DFT results

tetragonal Cu<sub>2</sub>PtSc<sub>3</sub> in No. 123; r²SCAN; mean density of states in a window of roughly ±0.2 eV centred on E<sub>F</sub>: 0.660 states/eV per atom; polycrystalline shear modulus in the Voigt-Reuss-Hill approximation: 48.24 GPa; Young's modulus (Voigt–Reuss–Hill average): 126.3 GPa; elastic constant C<sub>11</sub>: 171.9 GPa; elastic constant C<sub>12</sub>: 81.45 GPa; elastic constant C<sub>13</sub>: 81.27 GPa
InAlTe2 in Cm; r²SCAN; average nearest-neighbor distance at the 2-coordinate Te site: 2.637 Å
monoclinic Ca<sub>2</sub>Co<sub>2</sub>N<sub>3</sub> in No. 12; PET-OMat-S (machine-learned potential); volume: 12.7 Å³ per atom
trigonal Cl<sub>6</sub>InPbSc in No. 149; r²SCAN; elastic constant C<sub>13</sub>: 12.43 GPa; elastic constant C<sub>33</sub>: 14.60 GPa; elastic constant C<sub>44</sub>: 6.41 GPa; Hill-averaged Poisson ratio: 0.379; polycrystalline longitudinal sound velocity: 2.638 km/s; transverse sound velocity v<sub>t</sub> of the polycrystalline aggregate: 1.164 km/s
orthorhombic Cu<sub>2</sub>MnS<sub>4</sub>Sb in No. 42, spins parallel; r²SCAN; magnetization M: 0.51 μB/atom
monoclinic CH<sub>7</sub>N<sub>7</sub>O<sub>4</sub> in No. 7, +1.5% biaxial strain in the (001) plane, other dimensions held; HSE06+D3; calculated direct band gap: 4.082 eV; strain energy E<sub>s</sub>: -0.106 meV atom⁻¹; average in-plane normal stress (+ tensile, − compressive): 0.499 GPa
rhombohedral Ni<sub>2</sub>O<sub>6</sub>TaV in No. 146; HSE12; magnetization M: 0.20 μB/atom
Ni3Si in Fm-3m, on the lattice of Fe3Si; r²SCAN; magnetization M: 0.00 μB/atom
Ba2ScBiHf2O9 in Cmmm; SevenNet-0+D3(BJ) (machine-learned potential); volume: 14.2 Å³ per atom
rhombohedral ordered Sn<sub>0.25</sub>Ge<sub>0.75</sub>Te in No. 166; MACE-MPA-0 (machine-learned potential); formation energy per atom: -0.15 eV per atom
tetragonal Co<sub>2</sub>FeRh in No. 119; r²SCAN (remark: doubtful); formation energy per atom: -0.04 eV per atom
orthorhombic potassium cyanide in No. 59; LDA; polycrystalline shear modulus in the Voigt-Reuss-Hill approximation: 6.99 GPa; Young's modulus (Voigt–Reuss–Hill average): 18.99 GPa; Hill-averaged Poisson ratio: 0.358; polycrystalline longitudinal sound velocity: 4.215 km/s; transverse sound velocity v<sub>t</sub> of the polycrystalline aggregate: 1.983 km/s
InZrN2 in R-3m; PBEsol; mean density of states in a window of roughly ±0.4 eV centred on E<sub>F</sub>: 0.362 states/eV per atom; energy relative to the P4/mmm ordering: 30.62 meV atom⁻¹
tetragonal OTe<sub>4</sub>Zn<sub>5</sub> in No. 82; SevenNet-0 (machine-learned potential); compression modulus: 56 GPa
rhombohedral Al<sub>2</sub>Co<sub>5</sub> in No. 166; r²SCAN; magnetization M: 1.09 μB/atom
high-pressure clinoenstatite (MgSiO3) in C2/c; SCAN0; calculated direct band gap: 7.967 eV [observed: MgSiO3 (enstatite, Pbca): band gap 8.8 eV (300 K, normal-incidence specular reflectance)]
rhombohedral AlO<sub>6</sub>ScY<sub>2</sub> in No. 148; SevenNet-l3i5 (machine-learned potential); volume: 11.7 Å³ per atom
cotunnite HfO2 in Pnma, +2% uniaxial strain along [010]; BEEF-vdW; median ħω of optical transitions: 8.494 eV; strain energy E<sub>s</sub>: 2.857 meV atom⁻¹; σ (uniaxial, tension positive): 4.742 GPa
trigonal AuF<sub>6</sub>LiNa in No. 163; r²SCAN; D<sub>calc</sub>: 4.929 g cm⁻³; nearest-neighbor distance averaged over all atoms: 2.040 Å; unit-cell parameter a: 5.232 Å; average nearest-neighbor distance at the 6-coordinate Au site: 2.015 Å
tetragonal thiocarbamide in No. 113; HSE12s; calculated band gap: 5.00 eV
orthorhombic BiInZr<sub>4</sub> in No. 65, +1% biaxial strain in the (100) plane; PBEsol; mean density of states in a window of roughly ±0.2 eV centred on E<sub>F</sub>: 0.811 states/eV per atom; strain energy E<sub>s</sub>: 2.432 meV atom⁻¹; average in-plane normal stress (+ tensile, − compressive): 1.805 GPa
tetragonal Cu<sub>2</sub>HgPbS<sub>4</sub> in No. 121; rev-vdW-DF2; calculated band gap: 0.00 eV
Pd2Ga in C2/m; HSE06; calculated band gap: 0.00 eV
Mg2SnHg2S5 in R3m, at 4 GPa; PBEsol; volume: 19.0 Å³ per atom